First-principles data

the reaction BCl2(NCO)(g) → BCl2(g) + NCO(g) was studied in ωB97M-V//ωB97X-D3(BJ) (remark: not checked against measurements), where its BDE(0 K) equals 5.75 eV.
the gas-phase dissociation IrCp(CO)2 → Ir(CO)2 + Cp was studied in B2GP-PLYP-D3(BJ)//ωB97X-D3(BJ) (remark: not checked against measurements), where its BDE(0 K) equals 4.39 eV.
the gas-phase dissociation EtCOOH → CH3CH2CO2 + H (parent molecule: propionic acid) was studied in ωB97M-V//ωB97X-D3(BJ) (remark: not checked against measurements), where its BDE(0 K) equals 4.69 eV.
Within CCSD(T)//ωB97X-D3(BJ), the removal of one fluorine atom from an isolated MnOF molecule to leave MnO (remark: not checked against measurements) is found to have a BDE(0 K) of 4.88 eV.